the intermediate in the aqueous oxidation of the Si-Si bond of SiH2F-SiH3 (a cluster model of silicon) by H2O2 with NH3, 3 further explicit waters, etchant at 1 mol/L, its parts already together, multistep oxidation; at this point: adduct; ωB97M-V/SMD//B3LYP-D4; Si–Si(leaving group) Wiberg bond index 0.92; IAO partial charge of the central Si 0.93 e; intrinsic atomic orbital (IAO) charge of the departing silicon 0.29 e; bond order (Wiberg) of the new Si–O linkage 0.44
bare (0001) surface of α-Al2O3, O atom (bonded to C and Ti) of intact adsorbed Ti(OMe)4, surface concentration Γ = 0.73 nm⁻²; r2SCAN ΔSCF on r2SCAN+rVV10 geometries (remark: not checked against measurements); core-level O 1s binding-energy shift (relative to O bonded to C and Ti in gaseous Ti(OMe)4) -0.49 eV; initial-state part of the O 1s shift (relative to O bonded to C and Ti in gaseous Ti(OMe)4) 0.68 eV; final-state (screening) part of the O 1s shift (relative to O bonded to C and Ti in gaseous Ti(OMe)4) -1.17 eV
short-circuited capacitor of tetragonal P4mm BaTiO3 (001) between a SrO-terminated SrRuO3(001) bottom electrode and an Al(001) top electrode, film of 17 cation planes, TiO2-terminated on both sides, cubic SrRuO3 perovskite and fcc aluminum adopting the film's in-plane lattice, abrupt single-domain model, polarized away from the top interface, planes counted from the interface P points away from; r2SCAN+rVV10 (remark: not checked against measurements; an electrode reconstructed); electronic density of states D(EF) in cation layer 1 0.65 per eV per cation; electronic density of states D(EF) in cation layer 2 0.0084 per eV per cation; electronic density of states D(EF) in cation layer 3 0.46 per eV per cation; electronic density of states D(EF) in cation layer 4 0.0043 per eV per cation; electronic density of states D(EF) in cation layer 5 0.23 per eV per cation; electronic density of states D(EF) in cation layer 6 0.0022 per eV per cation
amorphous InGaZnO4 with a low mass density of 5.53 g cm⁻³, Ga atom (bonded to 4 O; 3.78 Å from the defect) at interstitial H (charge +1; as a hydroxyl; nearest metals Ga at 2.3 Å, Zn at 2.4 Å, Zn at 2.5 Å, Zn at 2.5 Å and Ga at 2.9 Å); DFT-r2SCAN (remark: not checked against measurements; a learned potential made the glass; without the cell's charged background, about 0.2 eV higher per unit of positive charge; with the core hole its sign may differ); ΔEB(Ga 1s, initial state) with respect to the pristine-film Ga average 0.05 eV; initial-state Ga 1s core-level shift (CLS) from the same atom's binding energy in the pristine structure 0.02 eV